{"compound": "YIrGe(010) surface", "space_group": "No. 62", "system": "6.4 Å thick", "method": "HSE06", "average DOS within approximately ±0.2 eV of the Fermi level [states/eV per atom]": 0.402}
{"compound": "Mg2Zn3Al", "space_group": "No. 166", "system": "neutral Mg vacancy (V_Mg), 24 atoms per supercell", "method": "PBEsol", "average DOS within approximately ±0.4 eV of the Fermi level [states/eV per atom]": 0.319}